Simulation summary

Q: What does DFT (PBEsol) give for the Al3As3Ga2Sb2(100) surface (I-4m2) (4.2 Å slab)?
A: The surface energy per unit area is 0.55 J/m^2.

Task: estimate the HSE12s result for Cs2FeH4 (I4/mmm).
Answer: magnetic moment per atom 0.57 Bohr magnetons per atom

Q: What does HSE06 hybrid DFT give for the PdSi2Zr2(100) surface (Immm) (7.6 Å slab) (remark: doubtful: it includes the strain energy of another functional's geometry)?
A: The surface energy per unit area is 2.26 J/m^2.

Q: What does r2SCAN meta-GGA give for Al3N8Sc5 (R-3m)?
A: The ΔEf is -1.84 eV/atom.